Computed values

| Formula | Symmetry | System | Method | Remark | Result |
|---|---|---|---|---|---|
| RuRh2Co2Al5 | Cm | Ge substituting for Al (next to 6 Al, 3 Co, 4 Rh and 1 Ru), 1 in 15 | MACE-MPA-0 (machine-learned potential) | - | ΔE_sub 1.07 eV |
| AlNiGe | F-43m | - | r²SCAN | - | atomic volume 14.6 Å³ per atom |
| Zr3Lu4O12 | P-1 | neutral O vacancy (site 6 of 6), 38 atoms per supercell, pure elements as reference | HSE | - | E_form 6.57 eV |
| Cu2CoTi | Fmmm | - | BEEF-vdW | - | electronic density of states near the Fermi level (within about 0.4 eV) 0.478 states/eV per atom |
| GaRu4Y5 (101) surface | P4/mmm | 13.3 Å slab | GGA-PBEsol | - | electron work function 3.59 eV |
| filled skutterudite Fe4ThP12 | - | neutral P vacancy, 34 atoms per supercell, pure elements as reference | TPSS | doubtful: it includes the strain energy of another functional's geometry | E_form 3.86 eV |
| IrCa4O6 | R-3c | Ag-for-Ca substitution (8-fold site), substitution level 1/16 | GGA-PBEsol | - | net spin magnetic moment per cell 5 μB; largest local magnetic moment (spin contribution) 0.579 μB |
| HfTi2Sb | Cmcm | - | r²SCAN+SOC | doubtful: it includes the strain energy of another functional's geometry | formation energy from the elements -0.46 eV per atom |
| Fe3W2P (10-10) surface | P63/mmc | 8.2 Å slab | HSE | - | electronic density of states near the Fermi level (within about 0.2 eV) 0.420 states/eV per atom; spin polarization near the Fermi level 5.00 %; largest local magnetic moment (spin contribution) 3.125 μB |
| Pb2Sn2SeTe3 | C2/m | - | r²SCAN+rVV10+SOC | doubtful: it includes the strain energy of another functional's geometry | formation energy from the elements -0.36 eV per atom |
| ordered Sn0.1Ge0.3Si0.6 | Cm | neutral Si vacancy (site 5 of 6), 30 atoms per supercell, pure elements as reference | GGA-PBEsol | doubtful | E_form 1.75 eV |
| NiCo3Mn4 (100) surface | I4/mmm | 4.0 Å slab | r²SCAN+rVV10 | doubtful: it includes the strain energy of another functional's geometry | surface energy 2.63 J/m² |
| Zn6Se5Te | P31m | - | GGA-PBEsol | - | atomic volume 23.2 Å³ per atom |
| P2-sodium cobalt oxide | P63/mmc | - | HSE | - | calculated band gap 4.07 eV |
| Ir3Y5 | P63/mcm | Lu-for-Y substitution (14-fold site), substitution level 1/20 | r²SCAN+SOC | doubtful: it includes the strain energy of another functional's geometry | ΔE_sub -0.25 eV |
| TaYN2O | Pnma | - | GGA-PBEsol | - | bulk modulus B 233 GPa |
| HfCuTlS3 (110) surface | Cmcm | 7.1 Å slab | HSE | - | calculated smallest direct gap 2.389 eV |
| Cu2ZnI4 | I-42m | Cd substituting for Cu, 1 in 10 | HSE | doubtful: it includes the strain energy of another functional's geometry | ΔE_sub 1.03 eV |
| Pt5Mg2AsP | P4mm | - | r²SCAN | - | calculated band gap 0.00 eV |
| HfScP2 | I41/amd | - | r²SCAN | - | electronic density of states near the Fermi level (within about 0.4 eV) 0.310 states/eV per atom |
| AlZnPS | - | (11-20) slab, ca. 13 Å thick, in the ordered crystal's own setting | TASK | - | VBM depth below vacuum 6.20 eV |
| In2Zn2S5 | R3m | nanosheet, 1L | PET-OMAD-S+D3(BJ) (machine-learned potential) | - | formation energy from the elements -0.62 eV per atom |
| VIn2Ga2 | Fmmm | - | r²SCAN | - | net magnetic moment μ 0.19 Bohr magnetons per atom |
| Nb2ScO6 | P21/c | - | MS-PBEl | - | calculated band gap 0.00 eV |